First-principles data

[HSE] cubic thallium(I) hexafluorosilicate (space group Fm-3m): calculated band gap = 6.12 eV
[HSE] Na5O2Cl (space group I4/mcm): calculated band gap = 1.88 eV
[r2SCAN+rVV10] monoclinic Ba3Cd2Sb4 (space group C2/m): calculated band gap = 0.00 eV
[r²SCAN] orthorhombic BaPb (space group Cmcm): calculated band gap = 0.00 eV